Calculated properties

## Ni2PtMo (space group Pmm2)
DFT (LDA) results
remark: doubtful: it includes the strain energy of another functional's geometry
energy relative to the I-4m2 structure: 61.79 meV/atom